Simulation summary

According to DFT-PBE, the (100) face of monoclinic HfWNi4 (No. 12) (15.6 Å film) has a WF of 4.23 eV.